Simulation summary

Task: estimate the r²SCAN result for the bcc Mo(110) / CsCl-type RuAl(110) junction (listed from the bottom up, matched at 11:6 surface cells, strained by up to 0.6%, each crystal's close-packed rows turned from the last one's by 9°) (remark: an idealized interface).
Answer: interface plane spacing, Mo (lower) / RuAl (upper) 2.31 Å, nearest-neighbour Mo–Al distance from the lower Mo to the upper RuAl 2.64 Å and nearest-neighbour Mo–Ru distance from the lower Mo to the upper RuAl 2.44 Å

Q: What does r²SCAN give for the hcp Ru(0001) / Si-terminated fluorite NiSi2(111) junction (listed from the bottom up, matched at 13:7 surface cells, strained by up to 1.7%, each crystal's close-packed rows turned from the last one's by 5°) (remark: an idealized interface)?
A: The interface plane spacing, Ru (lower) / NiSi2 (upper) is 1.89 Å, the nearest-neighbour Ru–Si distance from the lower Ru to the upper NiSi2 is 2.26 Å and the nearest-neighbour Ru–Ni distance from the lower Ru to the upper NiSi2 is 2.77 Å.

Task: estimate the r²SCAN result for the D513 Ni2Al3(11-20) / 4 atomic planes of hcp Ru(0001) / D513 Ni2Al3(11-20) junction (listed from the bottom up, matched at 2:11:2 surface cells, strained by up to 3%, each crystal's close-packed rows turned from the last one's by 2° then 2°) (remark: an idealized interface).
Answer: interlayer spacing (between the lower Ni2Al3 and the Ru) 2.17 Å, d_min(Al–Ru) between the lower Ni2Al3 and the Ru layer 2.52 Å and d_min(Ni–Ru) between the lower Ni2Al3 and the Ru layer 2.49 Å

Q: What does r²SCAN give for the Si-terminated fluorite CoSi2(111) / 4 atomic planes of bcc Ta(110) / Si-terminated fluorite CoSi2(111) junction (listed from the bottom up, matched at 5:8:5 surface cells, strained by up to 1%, each crystal's close-packed rows turned from the last one's by 25° then 25°, the two leads aligned) (remark: an idealized interface)?
A: The interlayer spacing (between the lower CoSi2 and the Ta) is 2.08 Å, the d_min(Si–Ta) between the lower CoSi2 and the Ta layer is 2.45 Å and the d_min(Co–Ta) between the lower CoSi2 and the Ta layer is 2.79 Å.

Q: What does r²SCAN give for the hcp Ru(0001) / 4 atomic planes of rock-salt TiC(001) / hcp Ru(0001) junction (listed from the bottom up, matched at 15:10:15 surface cells, strained by up to 1.8%, each crystal's close-packed rows turned from the last one's by 4° then 4°) (remark: an idealized interface)?
A: The interface spacing between the bottom Ru and TiC is 2.09 Å, the shortest Ru-C distance across the bottom TiC/Ru interface is 2.05 Å and the shortest Ru-Ti distance across the bottom TiC/Ru interface is 2.46 Å.

Q: What does r²SCAN give for the CsCl-type NiAl(110) / 4 atomic planes of hcp Ru(0001) / CsCl-type NiAl(110) junction (listed from the bottom up, matched at 7:13:7 surface cells, strained by up to 1.4%, close-packed rows parallel) (remark: an idealized interface)?
A: The interlayer spacing (between the Ru and the upper NiAl) is 2.19 Å, the Ru–Al distance of closest approach between the Ru interlayer and the NiAl on top is 2.54 Å and the Ru–Ni distance of closest approach between the Ru interlayer and the NiAl on top is 2.55 Å.

Task: estimate the r²SCAN result for the W/TaN/W sandwich with bcc (110) metal and a 3-plane, Ta-terminated B1 TaN(111) interlayer (listed from the bottom up, matched at 6:5:6 surface cells, strained by up to 1.3%, each crystal's close-packed rows turned from the last one's by 19° then 19°) (remark: an idealized interface).
Answer: TaN/upper W interfacial interlayer spacing 2.41 Å, minimum N-W distance at the interface between the TaN and the upper W 3.68 Å and minimum Ta-W distance at the interface between the TaN and the upper W 2.64 Å

Task: estimate the r²SCAN result for the B20 CoSi(001) / 4 atomic planes of hcp Ru(0001) / B20 CoSi(001) junction (listed from the bottom up, matched at 5:15:5 surface cells, strained by up to 1.7%, each crystal's close-packed rows turned from the last one's by 3° then 3°) (remark: an idealized interface).
Answer: interlayer spacing (between the lower CoSi and the Ru) 2.34 Å, d_min(Si–Ru) between the lower CoSi and the Ru layer 2.29 Å and d_min(Co–Ru) between the lower CoSi and the Ru layer 2.32 Å

Q: What does r²SCAN give for the C40 TaSi2(0001) / 4 atomic planes of hcp Ru(0001) / C40 TaSi2(0001) junction (listed from the bottom up, matched at 1:3:1 surface cells, strained by up to 1.3%, close-packed rows parallel) (remark: an idealized interface; a lower structure may exist)?
A: The interlayer spacing (between the lower TaSi2 and the Ru) is 2.07 Å, the d_min(Si–Ru) between the lower TaSi2 and the Ru layer is 2.47 Å and the d_min(Ta–Ru) between the lower TaSi2 and the Ru layer is 2.71 Å.

Q: What does r²SCAN give for the hcp Ti(0001) / Si-terminated fluorite CoSi2(111) junction (listed from the bottom up, matched at 12:7 surface cells, strained by up to 1.1%, each crystal's close-packed rows turned from the last one's by 11°) (remark: an idealized interface)?
A: The interface plane spacing, Ti (lower) / CoSi2 (upper) is 1.81 Å, the nearest-neighbour Ti–Si distance from the lower Ti to the upper CoSi2 is 2.49 Å and the nearest-neighbour Ti–Co distance from the lower Ti to the upper CoSi2 is 2.59 Å.

Task: estimate the r²SCAN result for the hcp Ru(0001) / 6 atomic planes of O-terminated rutile RuO2(100) / hcp Ru(0001) junction (listed from the bottom up, matched at 12:5:12 surface cells, strained by up to 3%, close-packed rows parallel) (remark: an idealized interface; a layer is distorted or partly rebuilt).
Answer: RuO2/upper Ru interfacial interlayer spacing 1.60 Å, minimum O-Ru distance at the interface between the RuO2 and the upper Ru 2.03 Å and shortest Ru-Ru distance (between the RuO2 and the upper Ru) 2.52 Å

Task: estimate the r²SCAN result for the hcp Ru(0001) / Y-terminated CrB-type YSi(010) junction (listed from the bottom up, matched at 16:6 surface cells, strained by up to 1.4%, each crystal's close-packed rows turned from the last one's by 23°) (remark: an idealized interface).
Answer: interface plane spacing, Ru (lower) / YSi (upper) 2.36 Å, nearest-neighbour Ru–Si distance from the lower Ru to the upper YSi 2.37 Å and nearest-neighbour Ru–Y distance from the lower Ru to the upper YSi 2.61 Å

Q: What does r²SCAN give for the MnP-type PtSi(010) / 4 atomic planes of hcp Ru(0001) / MnP-type PtSi(010) junction (listed from the bottom up, matched at 3:16:3 surface cells, strained by up to 3.1%, each crystal's close-packed rows turned from the last one's by 8° then 8°) (remark: an idealized interface; a lower structure may exist)?
A: The interlayer spacing (between the lower PtSi and the Ru) is 2.16 Å, the d_min(Si–Ru) between the lower PtSi and the Ru layer is 2.36 Å and the d_min(Pt–Ru) between the lower PtSi and the Ru layer is 2.63 Å.

Task: estimate the r²SCAN result for the fcc Cu(111) / 1 atomic plane of hcp Ru(0001) / fcc Cu(111) junction (listed from the bottom up, matched at 13:12:13 surface cells, strained by up to 1.8%, each crystal's close-packed rows turned from the last one's by 16° then 16°, the two leads aligned) (remark: an idealized interface; a layer is distorted or partly rebuilt; a lower structure may exist).
Answer: d_interlayer (Ru/top Cu) 2.18 Å and smallest Ru–Cu nearest-neighbour separation across the upper Ru/Cu interface 2.57 Å

Task: estimate the r²SCAN result for the C54 TiSi2(001) / 7 atomic planes of N-terminated rock-salt TaN(111) / C54 TiSi2(001) junction (listed from the bottom up, matched at 3:7:3 surface cells, strained by up to 0.4%, each crystal's close-packed rows turned from the last one's by 18° then 18°, with a the shortest axis and c the longest) (remark: an idealized interface).
Answer: interface distance d_int between TaN and the bottom TiSi2 1.66 Å, shortest interfacial Si-N distance, bottom TiSi2 to TaN 1.82 Å, shortest interfacial Si-Ta distance, bottom TiSi2 to TaN 2.69 Å, shortest interfacial Ti-N distance, bottom TiSi2 to TaN 1.99 Å and shortest interfacial Ti-Ta distance, bottom TiSi2 to TaN 2.90 Å

Task: estimate the r²SCAN result for the bcc Mo(110) / 7 atomic planes of hcp Ru(0001) / bcc Mo(110) junction (listed from the bottom up, matched at 14:15:14 surface cells, strained by up to 1.8%, each crystal's close-packed rows turned from the last one's by 11° then 11°) (remark: an idealized interface).
Answer: d_interlayer (Ru/top Mo) 2.27 Å and smallest Ru–Mo nearest-neighbour separation across the upper Ru/Mo interface 2.44 Å